crystal & system & theory & remark & Arrhenius activation energy of desorption of the gaseous product (250 °C) [eV] & log10 of the rate constant of desorption of the gaseous product in s⁻¹ (250 °C) \\
\hline
a-SiO$_{2}$ with a surface OH coverage of 4.1 per nm² & reaction OH* + MeSH → SMe* + H2O (MeSH = methanethiol), 10 Pa gas pressure, 1.45 nm² cell & transition-state theory on rev-vdW-DF2//r2SCAN+rVV10 & not checked against measurements; one patch of a glass that a learned potential made; the reference surface relaxed to a lower form; the slab has a lower form & 0.26 & 12.6 \\
amorphous TiO2 with 4.1 OH per nm² & reaction OH* + aniline → NHPh* + H2O, 1.46 nm² cell, gas at 10 Pa & transition-state theory on HSE06-D3(BJ)//r2SCAN+rVV10 & not checked against measurements; one patch of a glass that a learned potential made & 0.66 & 9.2 \\